Compound  Space group  Case  Functional  Density of states within about 0.4 eV of the Fermi energy [states/eV per atom]  Configurational energy (P4/mmm ordering taken as zero) [meV/atom]
Nb4WMo3  No. 139  I4/mmm atomic arrangement with 50% mixed pairs  DFT-PBEsol  0.676  0.874